Calculated properties

EuSnN$_2$ (#156), biaxially strained by -3% in the (10-10) plane by GGA-PBE => net moment 1.64 μB per atom
Cd$_3$MnTe$_4$ (#25), biaxially strained by +3% in the (001) plane by r²SCAN => net moment 0.00 μB per atom
VS2 (P-3m1), on the lattice of HfS2 by PBE+D3(BJ) => net moment 0.34 μB per atom
CoNi6Al (P4/mmm) by GGA-PBE => net moment 0.57 μB per atom
Mo3CrN4 (C2/m), +1.5% uniaxial strain along [0001] by HSE => net moment 0.00 μB per atom
Mn$_3$Cr$_4$O$_6$F$_6$ (#217) by r²SCAN => net moment 1.42 μB per atom
L12 PdFe$_3$ by r²SCAN => net moment 2.28 μB per atom
TiVO$_4$ (#65), (100)-plane biaxial strain: -2.4%, cell clamped out of plane by GGA-PBEsol => net moment 0.17 μB per atom